Compound; Space group; Functional; Density of states within about 0.4 eV of the Fermi energy [states/eV per atom]; Cu2Co2Al7–Cu2Rh2Al7 mixing energy (C2/m endmembers as reference) [meV per atom]
Cu2CoRhAl7; C2; PBEsol; 0.315; 4.920